Simulation summary

ωB97M-V/SMD//B3LYP-D4 gives the aqueous cleavage of the Ge-O bond of Ge(OH)3-OSi(OH)3 (a cluster model of SiGe's oxide) by acid hydrolysis with H3O⁺ (3 further explicit waters, etchant at 1 mol/L, associative path) (remark: this method missed its lab check; probably too high, as the hydronium must stay beside the bond) a ΔG of the reactant complex vs. separated reactants (25 °C) of 23.6 kJ/mol, a ΔG of the first intermediate (adduct) vs. separated reactants at 25 °C of 46.2 kJ/mol, a Gibbs energy ΔG of the 2nd intermediate (addition complex) relative to the infinitely separated reactants at 25 °C of 63.6 kJ/mol and a Gibbs energy ΔG of the post-reactive complex relative to the reactants at infinite separation (25 °C) of 39.2 kJ/mol.
r²SCAN+rVV10 predicts that wurtzite GaN containing 25 at.% lutetium relative to total cations (stress-free, Ga36Lu12N48 SQS supercell, one configuration) (remark: not checked against measurements) has an electromechanical coupling coefficient k_t² of 7.6 %.
r²SCAN ΔSCF on HSE06 geometries predicts that a Si atom (bonded to 1 F at 1.59 Å, 2 O at 1.62 to 1.63 Å and 1 Si at 2.28 Å; bonded to the added F; 0.4 Å into the amorphous SiO2 from the interface) at a regular Si-Si bond with added 2 F (charge 0; 0.6 Å into the Si from the interface) in a stack of SiO2 on Si(001) (model 3) (remark: atoms' shifts narrowly missed their lab check; one small model of the interface; atoms move off their sites; the frozen core made Si's shifts 12% too large in test molecules) has a Si 2p CLS vs. the same atom with the defect absent of 1.26 eV.
HSE06 ΔSCF on r²SCAN+rVV10 geometries gives a C atom (bonded to H, 2 C and Mg; C-C 1.41 to 1.42 Å, C-Mg 2.46 Å; one of 2 alike) of intact adsorbed MgCp2 on Al2O3(0001) (α phase, clean surface) (coverage = 0.73/nm2) (remark: not checked against measurements; partly dissociated, with a bond stretched by over 18%) a C 1s XPS chemical shift vs. C bonded to H, 2 C and Mg in gaseous Cp2Mg of -0.64 eV.